CaMgSi2O6 glass, reaction Si-O + NH3 → Si-NH2 + H-O of one molecule with one Si-O bond, one representative site: d(Si–O) = 1.68 Å, attacked Si neighbors 4 O, leaving O neighbors 2 Si + 1 Mg, ∠Si–O–X = 96°, 126° from this bond
functional: r2SCAN+rVV10
remark: a learned potential made the glass; other bonds change too; includes a lasting rearrangement of the glass
ΔZPE of the pre-reaction complex (vs. free molecule + bare glass): 0.15 eV
ZPE correction to ΔE_rxn (relative to the separated gas molecule and glass): 0.13 eV

fluorinated bixbyite In2O3(111) with 3.4 F/nm², ligand transfer F* + AlH(CH3)2 → H* + AlF(CH3)2, which hands H to a top In atom (originally bonded to 3 O and 3 F), 1.78 nm^2 surface supercell
functional: r2SCAN+rVV10
H-In separation at the saddle point (bond formed in the reaction): 1.75 Å
Al-F separation at the saddle point (bond formed in the reaction): 2.48 Å
interatomic Al-H distance in the activated complex (bond cleaved by the reaction): 2.06 Å
interatomic F-In distance in the activated complex (bond cleaved by the reaction): 2.42 Å
lower bound on the barrier's imaginary frequency along the reaction coordinate at the transition state: 107 cm-1

MoN (space group Pnma), Br trapped at a vacancy of Mo, Br next to 5 Mo and 6 N, host N displaced off the lattice sites
functional: r²SCAN
nearest Br–Mo separation: 2.37 Å
nearest Br–N separation: 2.70 Å
off-center displacement of Br from the vacancy at the nearest ideal N site: 0.71 Å
separation between the bromine atom and the closest vacant molybdenum lattice site: 1.5 Å

CH3NCH2 adsorbed on Si-terminated NbSi2(10-12) precovered with 13.7 Si per nm², 1.53 nm² cell
functional: optB88-vdW//rev-vdW-DF2
remark: the same calculation in rev-vdW-DF2 missed its lab check on clean surfaces; the surface itself rearranges; the layer rearranges into a lower form than its reference
ΔE_ads (negative for stable adsorption): -1.87 eV
coverage-induced change in adsorption energy from the clean surface (positive if weaker): -0.02 eV